At the PBEsol level, a large 1-ML-high island on the (110)-oriented surface of MoSi₂ (C11b structure, unreconstructed, Wulff shape at 0 K from the step along [1-10], the step along [1-11], the step along [3-31] and the step along [001]) (remark: the same calculation in r2SCAN+rVV10 missed its lab check; not converged with the slab's thickness or the k-mesh) shows a ratio of the island's greatest width to its least of 3.82, a share of the island's perimeter (taken by the step along [1-10]) of 74 %, a share of the island's perimeter (taken by the step along [1-11]) of 26 %, a share of the island's perimeter (taken by the step along [3-31]) of 0.0 % and a share of the island's perimeter (taken by the step along [001]) of 0.0 %.
At the LDA on rescaled PBEsol geometries level, a large 1-ML-high island on the (111)-oriented surface of Ni (space group Fm-3m, No. 225) (unreconstructed, Wulff shape at 0 K from the A step (close-packed, with a square microfacet), the B step (close-packed, with a triangular microfacet) and the open step along [11-2]) (remark: the same calculation in r2SCAN+rVV10 missed its lab check) shows a ratio of the island's greatest width to its least of 1.15, a share of the island's perimeter (taken by the A step) of 45 %, a share of the island's perimeter (taken by the B step) of 53 % and a share of the island's perimeter (taken by the open step along [11-2]) of 2 %.